Crystal & Symmetry & Case & Method & Remark & Formation energy from the elements [eV per atom] & lab value \\
\hline
Ag$_{8}$In$_{2}$Sb & No. 12 & - & DFT (r2SCAN) & doubtful: it includes the strain energy of another functional's geometry & 0.1 & - \\
C32H34N2O2Se2 & P-1 & - & rVV10 & - & -0.2 & - \\
Ag$_{2}$CdS$_{2}$ & No. 14 & - & SOGGA & - & -0.2 & - \\
BaBiCuSe$_{3}$ & No. 63 & - & WC & doubtful: it includes the strain energy of another functional's geometry & -0.9 & - \\
TiNiCl6 & P-31m & - & vdW-DF-cx & - & -1.6 & - \\
Bi$_{2}$YS$_{4}$I & No. 12 & - & DFT (LDA) & doubtful: it includes the strain energy of another functional's geometry & -1.1 & - \\
rock-salt SnSe & Fm-3m & started as Pmmn & DFT (LDA) & doubtful: it includes the strain energy of another functional's geometry & -0.4 & SnSe (Pnma): formation enthalpy -88.7 kJ/mol (298.15 K) \\
Ba$_{2}$ZnAl & No. 44 & - & r2SCAN+SOC & doubtful: it includes the strain energy of another functional's geometry & -0.2 & - \\
Ti$_{5}$Ge$_{3}$C & No. 193 & - & MACE-MPA-0 (machine-learned potential) & - & -0.8 & - \\
Cs$_{2}$TlI$_{3}$ & No. 71 & - & DFT (r2SCAN) & - & -1.5 & - \\
CoNi$_{4}$Ru$_{3}$ & No. 35 & - & DFT (r2SCAN) & doubtful: it includes the strain energy of another functional's geometry & 0.1 & - \\
Sr$_{5}$CaO$_{6}$ & No. 12 & - & DFT-PBEsol & - & -2.9 & - \\
PdAl$_{3}$Bi$_{3}$ & No. 107 & - & DFT (LDA) & doubtful: it includes the strain energy of another functional's geometry & -0.1 & - \\
ZrTi$_{3}$S$_{8}$ & No. 166 & - & rev-vdW-DF2 & - & -1.5 & - \\
FePd$_{3}$B$_{4}$ & No. 25 & - & MACE-MPA-0 (machine-learned potential) & - & 0.0 & - \\
SrCd$_{2}$Au$_{2}$Al$_{2}$ & No. 166 & - & DFT-PBEsol & - & -0.4 & - \\